Computed values

Compound  Case  Theory  Remark  Result
TiCl<sub>4</sub>* + Si* → SiCl* + TiCl<sub>3</sub>* on Ti<sub>5</sub>Si<sub>3</sub>(0001) (mixed Si/Ti termination)  -  r2SCAN+rVV10//rev-vdW-DF2  the same calculation in rev-vdW-DF2 missed its lab check; run without spin, with rev-vdW-DF2's change with spin added; the program warned about an electronic state; only an estimate, as no saddle converged  energy barrier measured from the isolated adsorbed reactants 0.75 eV
amorphous In-Ga-Zn oxide (In:Ga:Zn = 3:2:1)  O atom (bonded to 1 In, 2 Ga and 1 Zn; 4.00 Å from the defect) at an O vacancy holding two H (charge +2; as one H on metal and a hydroxyl; the missing O was bonded to 2 In and 1 Ga; nearest metals In at 2.0 Å, In at 2.1 Å, Ga at 2.8 Å, Ga at 3.0 Å and Ga at 3.4 Å)  HSE06 on r2SCAN geometries  such values missed their lab check; a learned potential made the glass  ¹⁷O QCC (C_Q) -3.61 MHz